Computed values

formula, space group, system, functional, remark, result
Ba4CaF10, I4/m, -, DFT-LDA, doubtful: it includes the strain energy of another functional's geometry, formation energy per atom -4.24 eV per atom
TaIr7, Fm-3m, "neutral Ir vacancy (next to 10 Ir and 2 Ta), 32-atom cell, Ta-rich", GGA-PBEsol, doubtful, E_form 2.16 eV
Fe3Al2Si, P-3m1, "point defect Cu_Fe (8-fold site), 1/27 substitution", GGA-PBEsol, doubtful, cell spin magnetic moment 6.306 μB; maximum atom-resolved spin moment 0.344 μB
V11Ir, Immm, "(001) surface, 18.7 Å film", r2SCAN meta-GGA, -, average distance from each atom to its closest neighbor 2.520 angstrom; film thickness measured between the outermost atomic centers 16.65 angstrom; min. internuclear distance 2.452 angstrom